[LDA (VWN)] RuGe [Pm-3m], (110) surface, 12.7 Å film (remark: doubtful: it includes the strain energy of another functional's geometry): specific surface energy = 1.64 J/m²
[PET-OMat-S (machine-learned potential)] HfSi2N4 [I-42d]: V/N = 10.6 Å3/atom
[LAK] CaGaGeH [P3m1], neutral H_i, 36-atom supercell, elemental reference states (remark: doubtful: it includes the strain energy of another functional's geometry): formation enthalpy = 1.44 eV
[vdW-DF-cx] GaBN2 [P3m1], (11-20) surface, 7.2 Å film: EA = 3.16 eV
[PBE0] (11-20)-oriented Zn5S2Te3 surface [R3m], 8.2 Å slab: EA = 2.81 eV
[PBE+D3(BJ)] Al3BAs4 [P3m1], C substituting for As (site 4 of 4), 1 in 16 (remark: doubtful: it includes the strain energy of another functional's geometry): energy of substitution = 0.93 eV
[PBEsol] LiZnPTe2Se2 [C2]: V/N = 27.0 Å3/atom
[PBEsol] HfSe2, isolated sheet: EA = 5.04 eV